When MoO2Cl2 adsorbed on a full inhibitor layer of butanethiol (bound by BuSH → C4H9S* + ½ H2; 5.4 per nm²), less one molecule per cell, on Pt(111) (clean surface) (1.67 nm² supercell) is calculated with r2SCAN+rVV10 (remark: it binds more strongly between the inhibitors; the adsorbed precursor is ionized, so this holds only at about one per cell), the closest Cl···Pt contact, Cl of the molecule to Pt of the surface is 3.39 Å, the h(Mo) of the precursor above the uppermost heavy atom of the unperturbed layer is -1.5 Å and the total Bader charge of the adsorbed molecule is -0.50 e. We ran PBEsol on HSE06 geometries on a Si dangling bond (backed by three Si) (charge +1; 1.0 Å into the Si from the Si/SiO2 interface at the channel's upper face; nearest its centre are Si at 0.0 Å, Si at 2.3 Å and Si at 2.3 Å) in a stack of aluminum-doped HfO2/SiO2 on (001) silicon (remark: atoms' shifts narrowly missed their lab check; one small model of the interface) and found that its change in initial-state O 1s binding energy caused by the defect at one atom 3.3 Å from its centre is 0.31 eV, its mean defect-induced chemical shift of the silicon 2p binding energy (initial state, 2 atoms at 3.6 Å from the defect centre) is 0.29 eV, its change in initial-state Si 2p binding energy caused by the defect at one atom 3.7 Å from its centre is 0.29 eV, its change in initial-state Si 2p binding energy caused by the defect at one atom 3.9 Å from its centre is 0.26 eV, its mean initial-state Si 2p core-level shift (CLS) in binding energy due to the defect for 2 atoms at 4.0 Å from its centre (lower in value of 2 inequivalent sets there) is 0.26 eV and its initial-state Si 2p core-electron binding energy shift (ΔCEBE) induced by the defect on one atom lying 4.0 Å from its centre, the higher in value of 2 classes at that radius is 0.36 eV.